A surface Zr atom (bonded to 6 O, and to O of the adsorbate; 1.4 Å below the adsorbate-free surface's top heavy atom) beside intact adsorbed MoO2Cl2 on bare, unpassivated (-111) surface of the monoclinic polymorph of ZrO2 (adsorption density 0.75 nm⁻²) was studied in PBEsol ΔSCF on r²SCAN+rVV10 geometries (remark: its lab check passed, but had no case like this; at best metastable, as a reacted form is lower; less sure for a transition metal in a compound), where its Zr 3d5/2 BE shift from the substrate signal equals -0.08 eV.

Within PBEsol ΔSCF on r²SCAN+rVV10 geometries, a Zr atom (in C9H17N2Zr; bonded to 2 N and 5 C, and to O of the surface) of the adsorbed product of the step O-H* + ZrCp(NMe2)3 → O-Zr(C5H5)(NMe2)2* + HNMe2 on α-cristobalite SiO2(101) surface with 4.9 single silanol groups per nm² (adsorption density 0.61 nm⁻²) (remark: not checked against measurements; the product may have lower forms; less sure for a transition metal in a compound) is found to have a core-level Zr 3d5/2 binding-energy shift (relative to Zr bonded to 3 N and 5 C in gaseous ZrCp(NMe2)3) of 0.93 eV.